Calculated properties

DFT (r2SCAN) predicts that cubic NbFeCoAl (space group F$\bar{4}$3m, No. 216) has a Nb 4d partial density of states at the Fermi level per eV per Nb atom of 0.27, a Fe 3d partial density of states at the Fermi level per eV per Fe atom of 0.32, a Co 3d partial density of states at the Fermi level per eV per Co atom of 0.32 and an Al 3p partial density of states at the Fermi level per eV per Al atom of 0.15. DFT (r2SCAN) predicts that monoclinic Ta$_3$NbSn (space group C2/c, No. 15) has a worst-axis resistivity scaling figure of merit ρ$_0$ × λ of 27.9 ×10⁻¹⁶ Ω m². DFT (r2SCAN) predicts that hexagonal CaCuSi (space group P6$_3$/mmc, No. 194) has a magnetic moment at the Cu site of 0.04 μ_B and a magnetic moment at the Si site of 0.04 μ_B. DFT (r2SCAN) gives Ba2EuNbO6 (space group C2/c) a mean Ba Bader volume of 23.2 Å³, a mean Eu Bader volume of 14.5 Å³, a mean Nb Bader volume of 8.8 Å³ and a mean O Bader volume of 14.2 Å³.